barium cadmium tin telluride BaCdSn2Te4 in P2/m, monoclinic
functional: PBEsol
atomic volume: 33 Å3/atom

Zr-Ir-Cu compound Zr4IrCu in Cmmm, orthorhombic
functional: rev-vdW-DF2
atomic volume: 19 Å3/atom